Simulation summary

Ta₂Pd (I4/mmm) / r²SCAN / ab-plane ρ × λ 6.604 10⁻¹⁶ Ω m² / ρ × λ parallel to the c axis 10.14 10⁻¹⁶ Ω m²
B5AlN4As2 (P3m1) / WC / DOS within ~0.4 eV of E_F 0.098 states/eV per atom
Sr₃Zn₃BiAs₂H₃ (R3), under 2.5 GPa / r²SCAN / lowest optical-branch frequency at the BZ center (negative for an imaginary mode) 74.12 cm⁻¹
Ta₃WCo₂ (Fmm2), biaxially strained by -0.75% in the (001) plane / HSE / volume per atom 14.8 Å³ per atom
RhAsSe (P2₁3), under 10 GPa / HSE / calculated min. direct gap 2.090 eV
CsInBr₂ (C2/c) / r²SCAN / directionally averaged hole effective mass (harmonic mean) 0.796 m0
FeMo2Mn (F-43m) / GGA-PBEsol / lowest optical-branch frequency at the BZ center (negative for an imaginary mode) 194.6 cm⁻¹
Al₃N₂As (P3m1) / GGA-PBEsol / DOS within ~0.2 eV of E_F 0.197 states/eV per atom
RbCaCO₃F (P6̄m2) / RPA@r2SCAN / E_form -2.60 eV atom⁻¹
Ag₂Ru₅ (I4/mmm) / rMS-RPBEl (remark: doubtful: it includes the strain energy of another functional's geometry) / E_form 0.25 eV atom⁻¹
RuPdP (P4/nmm) / MACE-MPA-0 (machine-learned potential) / lowest optical-branch frequency at the BZ center (negative for an imaginary mode) 60.96 cm⁻¹
In2SSe2 (Cm) / r²SCAN / electron effective mass m* 0.16 m0
D019 Fe₃Ga, +1.6% biaxial (101̄0) strain at constant perpendicular cell length / GGA-PBEsol / average distance from each atom to its closest neighbor 2.476 Å / shortest Fe–neighbor distance in the first coordination shell 2.449 Å / maximum first-shell bond length around iron 2.700 Å
RbLiCl2 (P4/nmm) / HSE / E_form -2.01 eV atom⁻¹
CaSn₂Sb (P4/mmm) / HSE (remark: without LO-TO splitting) / highest Γ-point phonon frequency 184 cm⁻¹
Ta2Pd3Ru3Si4 (I4/mmm) / vdW-DF-cx / volume per atom 13.9 Å³ per atom
Zn₃S₂Se (P31m) / HSE / calculated min. direct gap 2.994 eV
LiIrNiGa (Imm2) / PET-OMat-S (machine-learned potential) / volume per atom 12.5 Å³ per atom
K₂SrCd₂S₄ (C2/m), cell parameters taken from K₂SrZn₂S₄ / r²SCAN (remark: without LO-TO splitting) / highest Γ-point phonon frequency 324 cm⁻¹
BaPdTe (F4̄3m) / MS1 / volume per atom 29.9 Å³ per atom
Be2Al2Si2P5N (P1) / GGA-PBEsol / directionally averaged hole effective mass (harmonic mean) 0.503 m0 / polycrystalline shear modulus in the Voigt-Reuss-Hill approximation 61.94 GPa / VRH Young's modulus 154.6 GPa / ω_max(Γ) of the simulation cell 684.2 cm⁻¹ / alloy formation enthalpy from the Cc parent compounds BeAlSiN₃ and BeAlSiP₃ 133.1 meV/atom / Voigt-Reuss-Hill Poisson ratio ν_VRH 0.248
MgS (magnesium monosulfide) (P6₃mc), initial space group P63mc / r²SCAN / theoretical density 2.072 g/cc / average distance from each atom to its closest neighbor 2.447 Å / a-axis lattice constant 4.004 Å / unit-cell parameter c 19.52 Å / shortest interatomic distance involving Mg 2.444 Å [experimental value: MgS (Fm-3m): density 2.66 g/cm³ (calculated from X-ray cell)]
HfNi₄Cu (F4̄3m) / optB86b-vdW / E_form -0.39 eV atom⁻¹
Ti3MoGe2 (P4/mmm) / GGA-PBEsol / bulk elastic modulus 149 GPa
Ge₃C (Imm2) / r2SCAN+SOC / E_form 0.67 eV atom⁻¹
Na₂BeGeSe₃S (P1), biaxially strained by -1.5% in the (001) plane / r²SCAN / maximum first-shell bond length around sodium 2.939 Å / strain perpendicular to the (001) plane 1.168 %
CsBaP (P4/nmm) / HLE16 / mean electronic dielectric constant ε_∞ 4.660 / orientationally averaged refractive index in the long-wavelength limit 2.159
WMoRuNi (Pmmm) / r²SCAN / volume per atom 13.8 Å³ per atom
WGeSi (C2/m) / r²SCAN / average of the 10 shortest interatomic distances from the W site 2.662 Å
MgHgZnSe3 (P3m1), -3% biaxial strain in the (11-20) plane, other dimensions held / GGA-PBEsol / lowest optical-branch frequency at the BZ center (negative for an imaginary mode) 19.39 cm⁻¹
Bi₂O₂S (bismuth oxysulphide) (P3̄m1), biaxially strained by +2% in the (0001) plane / AM05 / volume per atom 18.6 Å³ per atom
CdZn₃Se₂Te₂ (Cm), biaxially strained by +2.4% in the (001) plane / r²SCAN (remark: without LO-TO splitting) / highest Γ-point phonon frequency 197 cm⁻¹